First-principles data

With r²SCAN, we obtain for rhombohedral ZrZnPN (space group R3̄m) a Zr 4d orbital occupancy per atom of 2.2, an occupied Zr 4d band center relative to the valence band maximum of -4.43 eV, a Zn 3d orbital occupancy per atom of 10, an occupied Zn 3d band center relative to the valence band maximum of -7.92 eV, a P 3p orbital occupancy per atom of 4.5 and an occupied P 3p band center relative to the valence band maximum of -3.51 eV.
With r²SCAN, we obtain for LiTiO(PO4) (space group P-1) a Ti 3d orbital occupancy per atom of 1.9, an occupied Ti 3d band center relative to the valence band maximum of -2.94 eV, a P 3p orbital occupancy per atom of 1.0, an occupied P 3p band center relative to the valence band maximum of -5.21 eV, an O 2p orbital occupancy per atom of 5.0 and an occupied O 2p band center relative to the valence band maximum of -2.55 eV.
With r²SCAN, we obtain for tetragonal Zr₂CrZn (space group P4/mmm) a Zr 4d orbital occupancy per atom of 3.3, an occupied Zr 4d band centre relative to EF of -1.85 eV, a Cr 3d orbital occupancy per atom of 5.0, an occupied Cr 3d band centre relative to EF of -2.04 eV, a Zn 3d orbital occupancy per atom of 9.9 and an occupied Zn 3d band centre relative to EF of -7.31 eV.
With r²SCAN, we obtain for monoclinic Sr₂Cu₂NpS₅ (space group C2/m) a Cu 3d orbital occupancy per atom of 9.7, an occupied Cu 3d band center relative to the valence band maximum of -2.05 eV, a Np 6d orbital occupancy per atom of 2.4, a Np 5f orbital occupancy per atom of 4.0, an occupied Np 5f band center relative to the valence band maximum of -1.04 eV and a S 3p orbital occupancy per atom of 4.9.
Calculations on monoclinic NaBaFe₂F₉ (space group P2₁/c) with r2SCAN+U yield a Ba 5p orbital occupancy per atom of 6.0, an occupied Ba 5p band center relative to the valence band maximum of -8.86 eV, a Fe 3d orbital occupancy per atom of 5.5, an occupied Fe 3d band center relative to the valence band maximum of -4.93 eV, a F 2p orbital occupancy per atom of 5.7 and an occupied F 2p band center relative to the valence band maximum of -2.06 eV.
Calculations on cubic TlTe₂O₆ (space group Fd3̄m) with r²SCAN yield a Te 5p orbital occupancy per atom of 1.2, an occupied Te 5p band centre relative to EF of -8.10 eV, an O 2p orbital occupancy per atom of 4.8 and an occupied O 2p band centre relative to EF of -4.87 eV.
With r²SCAN, we obtain for trigonal Na₃ReO₅ (space group P3₁21) a Re 5d orbital occupancy per atom of 3.8, an occupied Re 5d band center relative to the valence band maximum of -4.94 eV, an O 2p orbital occupancy per atom of 4.9 and an occupied O 2p band center relative to the valence band maximum of -2.31 eV.
Calculations on monoclinic Mg₆Ag₃Zn (space group P2₁/m) with r²SCAN yield an Ag 4d orbital occupancy per atom of 9.9, an occupied Ag 4d band centre relative to EF of -5.47 eV, a Zn 3d orbital occupancy per atom of 10 and an occupied Zn 3d band centre relative to EF of -7.60 eV.